First-principles data

Task: estimate the DFT (LDA) result for a copper-for-ruthenium substitution (Cu$_\text{Ru}$) in rhombohedral CoRuVSi$_{3}$ in #160 (1-in-4 replacement).
Answer: density of states within about 0.4 eV of the Fermi energy 0.593 states/eV per atom

Task: estimate the DFT-PBEsol result for a cesium-for-barium substitution (Cs$_\text{Ba}$) in tetragonal InAg$_{2}$MgBa in #119 (1-in-5 replacement).
Answer: density of states within about 0.4 eV of the Fermi energy 0.551 states/eV per atom

Task: estimate the r2SCAN+SOC result for Si substituting for Al (next to 6 Al, 2 Mo, 2 Rh and 2 W) in WMoRhAl5 in P4/mmm (1 in 20).
Answer: density of states within about 0.4 eV of the Fermi energy 0.594 states/eV per atom

Task: estimate the DFT-r2SCAN result for an arsenic-for-ruthenium substitution (As$_\text{Ru}$) in B2 AlRu in #221 (x_As = 6.25%).
Answer: density of states within about 0.4 eV of the Fermi energy 0.565 states/eV per atom